Calculated properties

Crystal; Symmetry; Case; Method; Remark; Initial-state Y 3d binding-energy shift from the perfect crystal (one atom 3.4 Å from the defect's centre, the 3rd highest in value of 3 sorts there) [eV]; Initial-state Y 3d binding-energy shift from the perfect crystal (one atom 3.4 Å from the defect's centre, the 2nd highest in value of 3 sorts there) [eV]; Initial-state Y 3d binding-energy shift from the perfect crystal (one atom 3.4 Å from the defect's centre, the highest in value of 3 sorts there) [eV]; Initial-state Y 3d binding-energy shift from the perfect crystal (one atom 3.5 Å from the defect's centre) [eV]; Initial-state Y 3d binding-energy shift from the perfect crystal (one atom 3.6 Å from the defect's centre, the lower in value of 2 sorts there) [eV]; Initial-state Y 3d binding-energy shift from the perfect crystal (one atom 3.6 Å from the defect's centre, the higher in value of 2 sorts there) [eV]
cubic Y2O3; Ia-3; Si on Y's site, charge -1, on the Y site with 6 O at 2.25 to 2.33 Å; DFT (r2SCAN); such values missed their lab check, which had only other elements; -0.20; -0.11; 0.04; -0.28; -0.18; -0.07